{"formula": "WNbSSe3", "sg": "Pmn2_1", "case": "point defect P_S, 1 out of 4", "xc": "OFR2", "electronic density of states near the Fermi level (within about 0.4 eV) [states/eV per atom]": 0.454}
{"formula": "AgAu2PdBa6", "sg": "R3", "case": "neutral point defect Va_Au (next to 6 Ba and 1 Pd), 30-atom host supercell, chemical potentials taken from the elemental phases", "xc": "r2SCAN", "remark": "doubtful: it includes the strain energy of another functional's geometry", "defect formation energy [eV]": 1.5}
{"formula": "Hg19Cs5", "sg": "I4/m", "xc": "LDA", "remark": "doubtful: it includes the strain energy of another functional's geometry", "formation energy per atom [eV per atom]": -0.2}
{"formula": "Pd4LaCaGe2", "sg": "P-6m2", "case": "point defect Al_Ge, 1 out of 8", "xc": "PBEsol", "electronic density of states near the Fermi level (within about 0.4 eV) [states/eV per atom]": 0.566}
{"formula": "BaTi4O6", "sg": "P4/mmm", "case": "neutral Ti vacancy (4-fold site), 33-atom cell, from the pure elements", "xc": "HSE06", "remark": "doubtful: it includes the strain energy of another functional's geometry", "defect formation energy [eV]": 2.6}
{"formula": "MnCaSb2(100) surface", "sg": "P4/nmm", "case": "film 4.3 angstroms in thickness", "xc": "r2SCAN", "remark": "not the ground state; doubtful: it includes the strain energy of another functional's geometry", "surface energy per unit area [J/m^2]": 0.5}
{"formula": "Ru3Rh4Co7", "sg": "P3m1", "xc": "MACE-MPA-0 (machine-learned potential)", "stiffness matrix element C44 [GPa]": 96.56, "ν (Hill average)": 0.285}
{"formula": "Mo5Ir4Rh", "sg": "P4/mmm", "case": "W substituting for Mo (site 2 of 3), 4% W", "xc": "PBEsol", "electronic density of states near the Fermi level (within about 0.4 eV) [states/eV per atom]": 0.610}
{"formula": "VO", "sg": "P4/nmm", "case": "(100) surface, 7.0 Å film", "xc": "WC", "electronic density of states near the Fermi level (within about 0.2 eV) [states/eV per atom]": 0.804}
{"formula": "ReMoS4", "sg": "Pm", "xc": "HSE06+D3(BJ)", "calculated HOMO-LUMO gap [eV]": 0.699}
{"formula": "Zr2TiNb3N6", "sg": "P3m1", "case": "C substituting for N (site 3 of 6), 1 in 24", "xc": "HSE06", "electronic density of states near the Fermi level (within about 0.4 eV) [states/eV per atom]": 0.274}
{"formula": "Zn4Au8Ba", "sg": "C2/m", "xc": "r2SCAN", "unit cell dimension a [Å]": 10.63, "length of lattice vector b [Å]": 9.352, "lattice parameter c [Å]": 5.428}
{"formula": "Cu4Co", "case": "slab cut parallel to the (0001) plane, approx. thickness: 10 Å, orientation: {111} (parent cubic basis), substitution: Ag for outermost Cu", "xc": "rVV10+SOC", "electronic density of states near the Fermi level (within about 0.2 eV) [states/eV per atom]": 0.517, "maximum local spin moment [μ_B]": 1.534, "maximum magnitude of the site-projected orbital moment [μ_B]": 0.062}
{"formula": "Mo2VB2", "sg": "P4/mbm", "xc": "r2SCAN", "electronic density of states near the Fermi level (within about 0.2 eV) [states/eV per atom]": 0.458}
{"formula": "Ti4CuAl", "sg": "P4/mmm", "case": "neutral Ti vacancy (next to 4 Al and 8 Ti), 24-atom cell", "xc": "BEEF-vdW", "electronic density of states near the Fermi level (within about 0.4 eV) [states/eV per atom]": 1.007}
{"formula": "HgZnO2", "sg": "I-42d", "case": "(110) surface, 5.3 Å film", "xc": "vdW-DF3-opt1", "CBM depth below vacuum [eV]": 5.0}
{"formula": "Ga2Ni9Mo", "sg": "P4/mmm", "case": "neutral point defect Ga_Mo, 48-atom host supercell, chemical potentials taken from the elemental phases", "xc": "rev-vdW-DF2", "remark": "doubtful: it includes the strain energy of another functional's geometry", "defect formation energy [eV]": -1.0}
{"formula": "ilmenite nickel titanium oxide", "sg": "R-3", "case": "point defect P_Ti, 1 out of 8", "xc": "PBEsol+U", "remark": "not the ground state", "net μ_spin per cell [μ_B]": 15, "maximum local spin moment [μ_B]": 1.784}
{"formula": "dipalladium silicide (Pd2Si)", "sg": "P4/nmm", "xc": "LAK", "electronic density of states near the Fermi level (within about 0.4 eV) [states/eV per atom]": 0.159}
{"formula": "AgTl2KH4", "sg": "Imm2", "xc": "PET-MAD-S 1.6 (machine-learned potential)", "highest phonon frequency at q = 0 for the cell used in the calculation [cm⁻¹]": 1250}
{"formula": "RuW2Ta2", "sg": "I4/mmm", "case": "neutral point defect Ru_Ta, periodic cell with 25 atoms", "xc": "r2SCAN", "avg. 1NN radial relaxation around the defect (+ outward, − inward) [Å]": 0.000, "maximum change in position of a host atom [Å]": 0.139}
{"formula": "SnPb5Se6", "sg": "P-3m1", "case": "neutral point defect Va_Pb (site 1 of 3), periodic cell with 36 atoms", "xc": "r2SCAN", "avg. 1NN radial relaxation around the defect (+ outward, − inward) [Å]": 0.122, "maximum change in position of a host atom [Å]": 0.183}
{"formula": "Zn2Hg2MgS5", "sg": "R3m", "case": "neutral point defect O_i, 30-atom host supercell, chemical potentials taken from the elemental phases", "xc": "r²SCAN+D3(BJ)", "defect formation energy [eV]": -0.6}
{"formula": "AgCuAl4", "sg": "P3m1", "case": "(11-20) surface, 8.5 Å film", "xc": "SevenNet-l3i5 (machine-learned potential)", "surface energy per unit area [J/m^2]": 0.9}
{"formula": "ThRhSb", "sg": "F-43m", "case": "(110) surface, 4.7 Å film", "xc": "r2SCAN", "CBM depth below vacuum [eV]": 2.9}
{"formula": "skutterudite Fe4BaSb12", "xc": "r2SCAN", "electronic density of states near the Fermi level (within about 0.4 eV) [states/eV per atom]": 0.421, "degree of spin polarisation around EF [%]": -86.97, "maximum local spin moment [μ_B]": 0.836}
{"formula": "Mg2FeTaO6", "sg": "R3", "case": "Ru substituting for Fe, 1 in 4", "xc": "r²SCAN+rVV10", "remark": "not the ground state; doubtful: it includes the strain energy of another functional's geometry", "substitution energy E_sub [eV]": 2.3}
{"formula": "TiLu2MgO6", "sg": "P2_1/c", "case": "neutral point defect Li_i, periodic cell with 40 atoms", "xc": "r2SCAN", "net μ_spin per cell [μ_B]": 1, "maximum local spin moment [μ_B]": 0.499}
{"formula": "ScY4La4(101) surface", "sg": "I4/mmm", "case": "film 9.1 angstroms in thickness", "xc": "HSE06", "electronic density of states near the Fermi level (within about 0.2 eV) [states/eV per atom]": 1.413}
{"formula": "SmCuSb2", "sg": "P4/nmm", "xc": "PBEsol", "atomic volume [A^3/atom]": 23}
{"formula": "full-Heusler SnNi2Hf", "sg": "Fm-3m", "case": "point defect Sc_Hf, 1 out of 8", "xc": "HSE12", "electronic density of states near the Fermi level (within about 0.4 eV) [states/eV per atom]": 0.286}
{"formula": "GaCdAsS", "sg": "R3m", "xc": "PBEsol+D3(BJ)", "electron effective mass m* [m₀]": 0.04}